Calculated properties

Crystal & Space group & System & Functional & Remark & Result \\
\hline
Cd2SeTe & P-4m2, tetragonal & - & PBE+D3 & doubtful: it includes the strain energy of another functional's geometry & energy relative to the Pmc21 structure 0.69 meV/atom \\
TaMoTe4 & - & nanosheet & r2SCAN+rVV10 & doubtful: it includes the strain energy of another functional's geometry & formation energy -0.24 eV per atom \\
tin(IV) oxide & P6_222, hexagonal & - & RPBE & doubtful & hole mass (harmonic mean over directions) 6.589 m_e \\
CuSnO2 & P4mm, tetragonal & - & vdW-DF-cx & doubtful: it includes the strain energy of another functional's geometry & formation energy -0.87 eV per atom \\
Pb2ZrGeO6 & Amm2 & - & PET-MAD-S 1.6 (machine-learned potential) & - & volume 13.7 Å³ per atom \\
Nd3Mn2Sn7 & Cmmm, orthorhombic & - & PBE & - & formation energy -0.39 eV per atom \\
Zr2Si3Ge5 & R3m, rhombohedral & - & PET-MAD-S 1.6 (machine-learned potential) & - & lowest optical phonon at the zone centre (negative if imaginary) -56.86 cm⁻¹ \\
Co2PtNiSi4 & Pm & - & LDA & - & density of states within about 0.2 eV of the Fermi level 0.253 states/eV per atom \\
Bi2RuFeO6 & R3, rhombohedral & +3% biaxial strain in the (0001) plane & vdW-DF-cx & - & net magnetic moment 0.37 μB per atom \\
zinc-blende boron monoarsenide & - & +3.38% shear strain between [001] and [110] & PBEsol & - & static dielectric constant 10.0 \\
β-NaFeO2-type magnesium silicon nitride & - & -0.8% biaxial strain in the (001) plane & PBE & - & longest distance from Mg to its first shell of neighbours 2.128 Å; strain normal to the (001) plane 0.445 % \\
WSn3S3Se5 & P3m1 & - & LDA & doubtful: it includes the strain energy of another functional's geometry & formation energy -0.32 eV per atom \\